Simulation summary

SiO2-on-silicon system with (110) substrate orientation, Si atom (bonded to 4 Si at 2.33 to 2.38 Å; 2.9 Å into the Si from the interface) in a stack by PBEsol ΔSCF on HSE06 geometries (remark: atoms' shifts narrowly missed their lab check; one small model of the interface; the frozen core made Si's shifts 12% too large in test molecules) -> core-level Si 2p binding-energy shift (relative to the mean line inside the Si) -0.01 eV, initial-state part of the Si 2p shift (relative to the mean line inside the Si) -0.06 eV, final-state (screening) part of the Si 2p shift (relative to the mean line inside the Si) 0.05 eV
gaseous Ir(CO)(NO), name: carbonyl(nitrosyl)iridium by ωB97M-V//ωB97X-D3(BJ) -> change in the cation's energy on relaxing from the neutral's geometry -0.28 eV
AlMe2Cl adsorbed on bare β-Mo2N(001), coverage 0.69 per nm², intact by r²SCAN+rVV10 (remark: the surface is metastable, as it has a lower form) -> shortest bond from adsorbate Al to surface Mo 2.70 Å, shortest bond from adsorbate C to surface Mo 2.62 Å, shortest bond from adsorbate Cl to surface Mo 2.54 Å, largest change in Al-Cl bond length on adsorption 0.199 Å, largest change in Al-C bond length on adsorption 0.068 Å, largest change in C-H bond length on adsorption 0.021 Å
arsenic triselenide [C2/m], B at the As position, on the 4i site with 6 Se neighbours at a mean 2.69 Å by HSE (remark: a charge may not be stable; this method missed its lab check) -> transition level above valence band (0/-2) 0.83 eV, transition level below conduction band (0/-2) 0.19 eV
gas-phase reaction NbHF4 → NbF3 + HF by CCSD(T)//PBE0-D3(BJ) (remark: not checked against measurements; a ground state's spin is unsure) -> reaction enthalpy at 298 K 218.3 kJ/mol
low-density amorphous structure of InGaZnO4 at 5.24 grams per cubic centimetre, Zn atom (bonded to 4 O; 3.71 Å from the defect) at an O vacancy (charge 0; the missing O was bonded to 2 Ga and 1 Zn; nearest metals Ga at 1.5 Å, Ga at 1.6 Å, Zn at 1.9 Å, Zn at 3.1 Å and Ga at 3.7 Å) by LAK on r²SCAN geometries (remark: such values missed their lab check; a learned potential made the glass) -> quadrupole coupling C_Q of ⁶⁷Zn 26.7 MHz
bare Cu(111) surface, tricarbonyl(trimethylenemethane)ruthenium adsorbed on a full inhibitor layer of pyridine (bound by pyridine → C5H4N* + ½ H2; 4.7 per nm²), less one molecule per cell,, 1.48 nm² cell by optB88-vdW//r²SCAN+rVV10 (remark: not checked against measurements) -> molecular adsorption energy (negative if bound) -0.75 eV
amorphous HfO2 bearing 6.7 OH groups per square nanometer, C atom (bonded to 3 H and C; one of 4 alike) of intact adsorbed Si(OEt)4, coverage 0.84 per nm² by r²SCAN ΔSCF on r²SCAN+rVV10 geometries (remark: its lab check passed, but had no case like this; one small patch, and a learned potential made the glass; a bond of the surface opens) -> core-level C 1s binding energy (from the vacuum level of the adsorbate-free surface, calibrated to one measured line) 289.69 eV
one Nb atom on free-standing pristine monolayer 1H-MoS2, where it lands, in a periodic sheet of 81 atoms by r²SCAN+rVV10 -> highest filled level relative to the vacuum (on the atom's side) -4.54 eV, lowest empty level relative to the vacuum (on the atom's side) -3.90 eV
amorphous In-Ga-Zn oxide (In:Ga:Zn = 5:1:6), O atom (bonded to 3 In; to 4 In without the defect; 3.26 Å from the defect) at an O vacancy (charge 0; the missing O was bonded to 3 In; nearest metals In at 1.3 Å, In at 2.2 Å, In at 3.0 Å, Zn at 3.3 Å and In at 3.3 Å) by r²SCAN (remark: such values missed their lab check; a learned potential made the glass; includes a lasting rearrangement of the glass) -> quadrupole coupling C_Q of ¹⁷O 5.64 MHz, field-gradient asymmetry η 0.19
adlayer of TaCp on Si-terminated TaSi2(10-12), 2.04 nm² cell by r²SCAN+rVV10//rev-vdW-DF2 (remark: not checked against measurements; a forced packing, past saturation) -> mean formation energy per adsorbate (3.9 per nm², against Ta(s), CH4(g) and H2(g)) 5.05 eV
the aqueous half-reaction [Pd(OH)4(H2O)2] + 2 e⁻ ⇌ [Pd(OH)4]²⁻ + 2 H2O by r²SCAN-D4/SMD//B3LYP-D4 with no outer waters and a literature proton hydration energy (remark: the same calculation in ωB97M-V/SMD missed its lab check; the method's mean absolute error on like measurements is 0.26 V) -> standard reduction potential vs SHE 0.42 V